Simulation summary

- Y$_6$GaAs$_2$, (10$\bar{1}$0)-oriented slab, about 14 Å thick (on the ordered crystal's own axes), with La for the outermost Y: r2SCAN calculated band gap E$_g$ 0.0 eV
- MgCu$_2$In$_2$S$_5$ (space group No. 8), (0 1 0) face, 3.9 Å film: r2SCAN mean nearest-neighbour (NN) spacing 2.286 angstrom, slab thickness between the outermost nuclei 3.456 angstrom, separation of the closest pair of atoms 2.229 angstrom
- TiCoNiZn (space group F-43m): r²SCAN+rVV10 heat of formation -0.3 eV per atom
- Ca$_2$BiS (space group No. 166): LDA electronic density of states near the Fermi level (within about 0.2 eV) 0.332 states/eV per atom, mean carrier speed at the Fermi energy 6.075 10⁵ m/s
- InAl$_3$As$_3$Sb (space group No. 8), (0 1 0) face, 10.4 Å film: r2SCAN VBM depth below vacuum 5.4 eV
- Zr3ZnIn2 (space group P4/mmm), (110) surface, 6.5 Å film: HISS work function φ 3.8 eV
- YbCu$_4$Al$_8$ (space group No. 71), neutral ytterbium on the copper site, 26-atom cell: r2SCAN mean outward displacement of first-shell atoms from the defect site 0.128 angstrom, largest displacement of a host atom 0.162 angstrom
- Y4SiGeTe2 (space group P2/m), As substituting for Te (site 1 of 2), 1 in 8: HSE06 electronic density of states near the Fermi level (within about 0.4 eV) 0.229 states/eV per atom